First-principles data

* Li5BiO in F-43m, at 4 GPa: r2SCAN+D4 direction-averaged hole mass mh (harmonic mean) 0.226 m_e
* rhombohedral Li2TaNbO6 in R-3: PBEsol direction-averaged hole mass mh (harmonic mean) 1.706 m_e, Hill-averaged shear modulus GH 99.40 GPa, Hill-averaged Young's modulus 243.9 GPa, single-crystal elastic constant C11 270.3 GPa, single-crystal elastic constant C12 51.66 GPa
* tetragonal CdSbAlS4 in I-4: PBE direction-averaged hole mass mh (harmonic mean) 0.739 m_e
* SiGeAs2O in P21: rSCAN direction-averaged hole mass mh (harmonic mean) 0.618 m_e
* γ-gallium(II) selenide, +2% isotropic strain within the (0001) plane: r2SCAN direction-averaged hole mass mh (harmonic mean) 0.261 m_e; vs measured: GaSe (phase not stated): hole mass = 0.5 m_e (density-of-states, approximate value, p-type, Hall constant)
* GaScO3 in R3c, on the lattice of GaAlO3: AM05 direction-averaged hole mass mh (harmonic mean) 1.853 m_e
* monoclinic YLuSi2O7 in C2, in the LuInSi2O7 lattice: PBEsol direction-averaged hole mass mh (harmonic mean) 2.774 m_e
* orthorhombic AlB2N3 in Cmc2_1: PBE (remark: doubtful) direction-averaged hole mass mh (harmonic mean) 1.082 m_e
* monoclinic GeC3O8 in C2, +4.5% isotropic strain within the (001) plane: PBEsol direction-averaged hole mass mh (harmonic mean) 2.016 m_e, strain energy 16.31 meV/atom, mean biaxial stress (tension positive) 6.604 GPa
* InGaAl2N4 in P3m1: PBE direction-averaged hole mass mh (harmonic mean) 0.659 m_e
* orthorhombic HfWO5 in Pmn2_1, -1% strain applied along the [001] axis: r2SCAN (remark: doubtful) direction-averaged hole mass mh (harmonic mean) 1.777 m_e
* WMoTe4 in P-6m2: PBE+D3(BJ) (remark: doubtful) direction-averaged hole mass mh (harmonic mean) 1.389 m_e